Simulation summary

Calculations on the (0001) surface of FeCo2 (space group P-3m1) (12.3 Å film) with LDA (remark: doubtful: it includes the strain energy of another functional's geometry) yield a surface energy of 2.77 J/m².
With PBEsol+D3(BJ), we obtain for the (110) facet of cubic zinc(II) selenide (14.2 Å thick) (remark: doubtful: it includes the strain energy of another functional's geometry) a surface energy of 0.71 J/m². In experiments on it, the surface energy is 0.6 J/m² ((110) face, fracture energy, fracture experiments).
With PBEsol, we obtain for the (010) facet of silver(I) selenide (Ag₂Se) (space group Cmcm) (7.8 Å thick) a surface energy of 0.22 J/m².
With PET-OMat-S (machine-learned potential), we obtain for the (101) surface of Ta2Si (space group I4/mcm) (5.9 Å film) a surface energy of 2.52 J/m².
With vdW-DF-cx, we obtain for the (11-20) surface of CdHgZn2S4 (space group P3m1) (4.0 Å film) (remark: doubtful: it includes the strain energy of another functional's geometry) a surface energy of 0.49 J/m².
Calculations on the (001) facet of marcasite-type nickel diantimonide (9.7 Å thick) with r2SCAN+rVV10 (remark: doubtful: it includes the strain energy of another functional's geometry) yield a surface energy of 1.11 J/m².
With PBEsol, we obtain for the (11-20) surface of NiCu (space group P-6m2) (4.9 Å film) a surface energy of 2.42 J/m².
Calculations on the (010) facet of C54 titanium disilicide (space group Fddd) (8.3 Å thick) with PBE yield a surface energy of 1.87 J/m².
With PBEsol, we obtain for the (110) surface of Fe2CoPd (space group P4/mmm) (7.6 Å film) a surface energy of 2.39 J/m².
With MACE-MPA-0 (machine-learned potential), we obtain for the (110) facet of B1 rubidium bromide (14.5 Å thick) a surface energy of 0.25 J/m².
Calculations on the (100) facet of Co1 Fe1 (space group Cmmm) (8.3 Å thick) with PBEsol yield a surface energy of 2.88 J/m².
With PBEsol, we obtain for the (11-20) facet of Be1 S2 Zn1 (space group R3m) (5.4 Å thick) a surface energy of 0.59 J/m².